According to G0W0 with the Bethe-Salpeter equation (from r²SCAN), NaGeCl3 (R3c, no. 161) has a calculated optical gap by G0W0 and the Bethe-Salpeter equation of 4.89 eV, an energy of the lowest direct exciton by G0W0 and the Bethe-Salpeter equation of 4.93 eV and a calculated binding energy of the exciton that the optical gap counts of 0.95 eV.